Task: estimate the ωB97X-D3(BJ) result for gaseous MoCp2H2⁻ (doublet, anion of: bis(cyclopentadienyl)dihydridomolybdenum) (remark: the ion is at best metastable).
Answer: highest Hirshfeld spin population on one cyclopentadienyl ligand 0.23 and Hirshfeld spin population on each lone H on the central Mo 0.01